Computed values

ordered CaAg₂Ga₀.₅Al₁.₅ [P4̄m2]; r2SCAN meta-GGA; shortest Ag–Al distance: 2.54 Å; shortest Ag–Ga distance: 2.64 Å; shortest Ca–Ag distance: 3.29 Å
HfSiP [P4/nmm]; r2SCAN meta-GGA; dNN(Si–Si): 2.49 Å; shortest Hf–P distance: 2.64 Å
ordered Zr₀.₅Ti₀.₅Co₂ [F4̄3m]; r2SCAN meta-GGA; dNN(Co–Co): 2.41 Å; shortest Ti–Co distance: 2.83 Å; shortest Zr–Co distance: 2.83 Å
CsHgScSe3 [Cmcm]; r2SCAN+rVV10; shortest Hg–Se distance: 2.57 Å; shortest Sc–Se distance: 2.77 Å; shortest Cs–Se distance: 3.60 Å
Ca₂Ag₃Sn₅ [Cmc2₁]; r2SCAN meta-GGA; shortest Ag–Sn distance: 2.77 Å; shortest Ca–Ag distance: 3.15 Å; shortest Ca–Sn distance: 3.28 Å
CsSiBO4 [Pna21]; r2SCAN meta-GGA; shortest B–O distance: 1.46 Å; shortest Si–O distance: 1.61 Å; shortest Cs–O distance: 2.99 Å
Ba6Pd2P [Pnnm]; r2SCAN meta-GGA; shortest Ba–P distance: 3.17 Å; shortest Ba–Pd distance: 3.21 Å
GdRuB₂ [Pnma]; r2SCAN meta-GGA; dNN(B–B): 1.75 Å; shortest Ru–B distance: 2.24 Å; shortest Gd–B distance: 2.66 Å
C12H12BIN2O3 [P-1]; r2SCAN+rVV10; shortest H–O distance: 0.97 Å; shortest H–N distance: 1.02 Å; shortest C–H distance: 1.08 Å; shortest C–O distance: 1.25 Å; shortest C–N distance: 1.33 Å; shortest B–O distance: 1.36 Å
BaAu₂Al [P6₃/mmc]; r2SCAN meta-GGA; shortest Au–Al distance: 2.67 Å; shortest Ba–Au distance: 3.47 Å
ScVCu₄Zn₂ [P4/mmm]; r2SCAN meta-GGA; shortest Cu–Zn distance: 2.53 Å; shortest V–Cu distance: 2.53 Å; shortest Sc–Cu distance: 2.66 Å
Ca₃LaMg₄ [P4/mmm]; r2SCAN meta-GGA; shortest Ca–Mg distance: 3.43 Å; shortest La–Mg distance: 3.47 Å